Simulation summary

Q: What does PET-OMat-S (machine-learned potential) give for CsAuHgTe2 (Cmme)?
A: The average volume per atom is 39.9 Å³/atom.